{"formula": "a free-standing (101) film of 3 cation layers cut from tetragonal (P42/nmc) Hf0.5Zr0.5O2", "case": "indexed on a 3.6 × 3.6 × 5.2 Å cell, Hf and Zr in alternate planes, with 4 × (O replaced by 2 F) on each face per 45 Å² cell", "xc": "r²SCAN on r²SCAN+rVV10 geometries", "remark": "not checked against measurements; the film left that phase as it relaxed, and what it became depends on the search; the phase may yet survive in DFT", "surface excess energy per unit area, averaged over the top and bottom surfaces and referenced to the crystal and free HF and H2O at 0 K [J m-2]": -1.146, "relative energy ΔE with the bulk m-phase (P21/c) and isolated HF and H2O at 0 K as reference states [meV per cation]": -423.4, "substitution energy per O replaced with 2 F, relative to the clean slab, with HF as reactant and H2O as by-product (negative if exothermic) [eV]": -1.696, "magnitude of the vacuum-level offset between the two faces [eV]": 0.90}
{"formula": "slab model of the orthorhombic Pca21 HfO2 (111) surface (free-standing, 8 cation layers)", "case": "polar axis along c, clean surfaces", "xc": "LDA on r²SCAN+rVV10 geometries", "remark": "not checked against measurements; includes the effect of the field from its faces' net charge", "surface excess energy per unit area relative to the parent crystal, averaged over both sides [J m-2]": 1.786, "total energy relative to the bulk m-phase (P21/c) [meV per cation]": 361.5}
{"formula": "slab model of the orthorhombic Pca21 ZrO2 (111) surface (free-standing, 5 cation layers)", "case": "top and bottom surfaces each with 3 adsorbed NH3 per 46 Å² cell, polar direction c", "xc": "one-shot HSE06 on r²SCAN+rVV10 orbitals and geometries", "remark": "not checked against measurements; includes the effect of the field from its faces' net charge", "slab energy in excess of the bulk crystal and free NH3 at 0 K, divided by the total area of both surfaces [J m-2]": 0.486, "energy above the monoclinic bulk (space group P21/c), with NH3 referenced to the free molecule at 0 K [meV per cation]": 201.1, "[E(slab + n NH3) − E(bare slab) − n E(NH3)]/n [eV]": -0.723}